Computed values

LaBiSe [P4/nmm]
functional: r2SCAN+rVV10
compression modulus: 65 GPa

Ta$_{6}$B$_{4}$C$_{5}$ [C2/m, monoclinic], nonmagnetic calculation
functional: DFT-r2SCAN
volume per atom: 10 Å3/atom

Mn$_{8}$Fe$_{6}$Si$_{4}$Bi$_{5}$ [Cmmm, orthorhombic]
functional: DFT-r2SCAN
area-weighted mean surface energy from the Wulff construction: 0.61 J m⁻²
fractional area of the dominant set of symmetry-equivalent faces on the Wulff polyhedron: 39 %
flatness of the Wulff construction: 1.11
elongation ratio of the Wulff shape: 1.57
sphericity Ψ of the equilibrium particle shape: 0.85
5 nm particle formation energy: 0.119 eV per atom

Pt$_{4}$Mg$_{2}$As [P4/mmm, tetragonal]
functional: DFT-r2SCAN
E$_{f}$: -0.6 eV per atom

SnIn$_{2}$ZnN$_{4}$ [I$\bar{4}$2m, tetragonal]
functional: r2SCAN+rVV10
density: 6.76 g/cm³
E$_{compound}$ − E$_{competing}$ phases: 20 meV per atom
cohesive energy E$_{c}$: 3.83 eV per atom

Sc7As3Se [P4/nmm]
functional: DFT-r2SCAN
compression modulus: 88 GPa

Be$_{3}$Cu$_{2}$Ni [P$\bar{3}$m1, trigonal]
functional: DFT-r2SCAN
volume per atom: 9 Å3/atom

AgLiP$_{2}$S$_{6}$ [C2/m, monoclinic]
functional: r2SCAN+rVV10
magnetic moment per atom: 0.0 μB per atom

AgCsTe(01$\bar{1}$2) surface [R$\bar{3}$, rhombohedral]
functional: r2SCAN+rVV10
remark: perhaps lowered by a distortion
surface energy σ: 0.3 J m⁻²

ScCsO$_{2}$ [P4/nmm, tetragonal]
functional: r2SCAN+rVV10
E$_{f}$: -3.0 eV per atom

BaVO2(AsO4) [P21/c]
functional: DFT-r2SCAN
shear modulus: 31 GPa
tensile modulus: 80 GPa

Ti$_{4}$ZnLiO$_{8}$(111) surface [F$\bar{4}$3m, cubic]
functional: DFT-r2SCAN
surface energy σ: 1.1 J m⁻²